{"compound": "hydroxylated (101) face of α-cristobalite SiO2 with 4.9 OH nm⁻² present as single silanols", "system": "band of the bend of CH bonded to two C (mixed with the skeletal bend at C bonded to two C and Si; the 6th highest in wavenumber of 7 such; one mode per cell) at the reacting site after the step O-H* + SiPh(OMe)3 → O-SiPh(OMe)2* + MeOH, 1.6 nm² cell", "method": "r2SCAN+rVV10", "remark": "not checked against measurements; the product may have lower forms", "infrared intensity per cell for polarization perpendicular to the surface [km/mol]": 1.8}
{"compound": "otherwise H-terminated Si(001)-2×1", "system": "band of the umbrella of SnH3 bonded to Ge (one mode per cell) at the reacting site after the step SnH4(g) → SnH3* + H* (at the two atoms of one dimer (bare Ge and bare Ge)), 2.4 nm² cell", "method": "r2SCAN+rVV10", "remark": "not checked against measurements; this method's intensities are noisy on Si and Ge, and weak ones by twofold or more; the product may have lower forms", "infrared intensity per cell for polarization perpendicular to the surface [km/mol]": 150}